Computed values

At the DFT (r2SCAN) level, a C interstitial defect in monoclinic HfO2 in #14 (net charge +2 e) (remark: such values missed their lab check) shows an initial-state ΔEB(O 1s), defective minus perfect crystal, for a single atom 1.3 Å from the defect centre (lower signed value of 2 site types there) of 3.06 eV, an initial-state O 1s core-level shift (CLS, binding-energy scale) from pristine bulk for one atom in the shell 1.3 Å from the defect center, higher in value of the shell's 2 site classes of 3.22 eV, an initial-state shift in O 1s core-electron binding energy (ΔCEBE) from its perfect-crystal value, for a single atom 2.4 Å from the defect center of 0.32 eV, an initial-state ΔEB(O 1s), defective minus perfect crystal, for a single atom 2.5 Å from the defect centre (lower signed value of 2 site types there) of 0.20 eV, an initial-state O 1s core-level shift (CLS, binding-energy scale) from pristine bulk for one atom in the shell 2.5 Å from the defect center, higher in value of the shell's 2 site classes of 0.39 eV and an initial-state shift in O 1s core-electron binding energy (ΔCEBE) from its perfect-crystal value, for a single atom 2.7 Å from the defect center of 0.53 eV. According to DFT (r2SCAN), a Sb-on-Al substitution in alpha-Al2O3 (net charge -2 e) (remark: such values missed their lab check) has an initial-state O 1s BE shift vs. the perfect crystal (avg. of 3 atoms, 2.1 Å from defect center) of -0.96 eV, an initial-state O 1s BE shift vs. the perfect crystal (avg. of 3 atoms, 2.8 Å from defect center) of -1.77 eV, an initial-state O 1s BE shift vs. the perfect crystal (avg. of 3 atoms, 2.9 Å from defect center) of -0.68 eV and an initial-state shift in O 1s core-electron binding energy (ΔCEBE) from its perfect-crystal value, for a single atom 4.2 Å from the defect center of -0.93 eV. At the DFT (r2SCAN) level, a Hf-site vacancy in monoclinic HfZrO4 in #7 (polar orthorhombic, layer-by-layer Hf/Zr ordering on (001), defect charge -4) (remark: such values missed their lab check) shows an initial-state shift in O 1s core-electron binding energy (ΔCEBE) from its perfect-crystal value, for a single atom 2.2 Å from the defect center of -1.23 eV, an initial-state ΔEB(O 1s), defective minus perfect crystal, for a single atom 2.3 Å from the defect centre (lower signed value of 2 site types there) of -1.23 eV, an initial-state O 1s core-level shift (CLS, binding-energy scale) from pristine bulk for one atom in the shell 2.3 Å from the defect center, higher in value of the shell's 2 site classes of -1.10 eV, an initial-state ΔEB(O 1s), defective minus perfect crystal, for a single atom 2.4 Å from the defect centre (lower signed value of 2 site types there) of -1.23 eV, an initial-state O 1s core-level shift (CLS, binding-energy scale) from pristine bulk for one atom in the shell 2.4 Å from the defect center, higher in value of the shell's 2 site classes of -1.14 eV and an initial-state O 1s BE shift vs. the perfect crystal (avg. of 2 atoms, 2.5 Å from defect center) of -1.05 eV. At the DFT (r2SCAN) level, a Mg-on-Si substitution complexed with a S-on-O substitution in low quartz (SiO2) (net charge 0 e) (remark: such values missed their lab check) shows an initial-state shift in O 1s core-electron binding energy (ΔCEBE) from its perfect-crystal value, for a single atom 3.4 Å from the defect center of 0.58 eV, an initial-state shift in Si 2p core-electron binding energy (ΔCEBE) from its perfect-crystal value, for a single atom 3.4 Å from the defect center of -1.11 eV, an initial-state ΔEB(O 1s), defective minus perfect crystal, for a single atom 3.5 Å from the defect centre (lower signed value of 2 site types there) of 0.25 eV, an initial-state O 1s core-level shift (CLS, binding-energy scale) from pristine bulk for one atom in the shell 3.5 Å from the defect center, higher in value of the shell's 2 site classes of 0.99 eV, an initial-state shift in O 1s core-electron binding energy (ΔCEBE) from its perfect-crystal value, for a single atom 3.9 Å from the defect center of 0.68 eV and an initial-state shift in O 1s core-electron binding energy (ΔCEBE) from its perfect-crystal value, for a single atom 4.1 Å from the defect center of -0.01 eV. According to DFT (r2SCAN), Nb on Ga's site in InGaZnO4 in P2/m (Ga and Zn ordered in rows, charge +2) (remark: such values missed their lab check) has an initial-state shift in O 1s core-electron binding energy (ΔCEBE) from its perfect-crystal value, for a single atom 1.8 Å from the defect center of 1.61 eV, an initial-state ΔEB(O 1s), defective minus perfect crystal, for a single atom 1.9 Å from the defect centre (lower signed value of 2 site types there) of 1.29 eV, an initial-state O 1s core-level binding energy shift relative to the pristine crystal, averaged over 2 atoms at 1.9 Å from the defect center (higher value of 2 inequivalent site types at that distance) of 1.54 eV and an initial-state shift in O 1s core-electron binding energy (ΔCEBE) from its perfect-crystal value, for a single atom 2.2 Å from the defect center of 1.30 eV. At the DFT (r2SCAN) level, a H interstitial defect complexed with a native O interstitial in monoclinic ZrO2 (O site (3 × Zr, 2.05–2.16 Å), q = +1) (remark: such values missed their lab check) shows an initial-state shift in O 1s core-electron binding energy (ΔCEBE) from its perfect-crystal value, for a single atom 3.3 Å from the defect center of 0.11 eV, an initial-state shift in O 1s core-electron binding energy (ΔCEBE) from its perfect-crystal value, for a single atom 3.5 Å from the defect center of 0.24 eV, an initial-state ΔEB(O 1s), defective minus perfect crystal, for a single atom 3.9 Å from the defect centre (lower signed value of 2 site types there) of 0.02 eV, an initial-state O 1s core-level shift (CLS, binding-energy scale) from pristine bulk for one atom in the shell 3.9 Å from the defect center, higher in value of the shell's 2 site classes of 0.16 eV and an initial-state shift in O 1s core-electron binding energy (ΔCEBE) from its perfect-crystal value, for a single atom 4.4 Å from the defect center of 0.32 eV. According to DFT (r2SCAN), a F-on-O substitution complexed with a Li-on-Zn substitution in ZnO (net charge 0 e) (remark: such values missed their lab check) has an initial-state shift in O 1s core-electron binding energy (ΔCEBE) from its perfect-crystal value, for a single atom 2.4 Å from the defect center of -0.67 eV, an initial-state O 1s BE shift vs. the perfect crystal (avg. of 2 atoms, 2.5 Å from defect center) of -0.69 eV and an initial-state O 1s BE shift vs. the perfect crystal (avg. of 2 atoms, 3.8 Å from defect center) of 0.18 eV. According to DFT (r2SCAN), Al on Ga's site next to a vacancy of Ga in beta-Ga2O3 in C2/m (charge -3, on the Ga site with 4 O at 1.84 to 1.87 Å) (remark: such values missed their lab check) has a mean O 1s BE shift vs. defect-free bulk in the initial-state approximation (2 atoms 1.9 Å from the defect centre, lower-valued of 2 groups at this distance) of -2.05 eV, an initial-state O 1s core-level binding energy shift relative to the pristine crystal, averaged over 4 atoms at 1.9 Å from the defect center (higher value of 2 inequivalent site types at that distance) of -1.90 eV and an initial-state O 1s BE shift vs. the perfect crystal (avg. of 2 atoms, 3.8 Å from defect center) of -2.26 eV. According to DFT (r2SCAN), an O-site vacancy in tetragonal rutile SnO2 (net charge +2 e) (remark: such values missed their lab check) has an initial-state shift in O 1s core-electron binding energy (ΔCEBE) from its perfect-crystal value, for a single atom 2.5 Å from the defect center of 1.44 eV, a mean O 1s BE shift vs. defect-free bulk in the initial-state approximation (4 atoms 2.8 Å from the defect centre, lower-valued of 2 groups at this distance) of 0.96 eV, an initial-state O 1s core-level binding energy shift relative to the pristine crystal, averaged over 2 atoms at 2.8 Å from the defect center (higher value of 2 inequivalent site types at that distance) of 0.99 eV, an initial-state O 1s BE shift vs. the perfect crystal (avg. of 2 atoms, 2.9 Å from defect center) of 0.92 eV, an initial-state O 1s BE shift vs. the perfect crystal (avg. of 2 atoms, 3.2 Å from defect center) of 0.76 eV and an initial-state ΔEB(O 1s), defective minus perfect crystal, for a single atom 3.5 Å from the defect centre (lower signed value of 2 site types there) of 0.52 eV. According to DFT (r2SCAN), a Be-on-In substitution in bixbyite In2O3 (In site (6 × O, 2.13–2.23 Å), q = -1) (remark: such values missed their lab check) has an initial-state shift in O 1s core-electron binding energy (ΔCEBE) from its perfect-crystal value, for a single atom 4.7 Å from the defect center of -0.47 eV.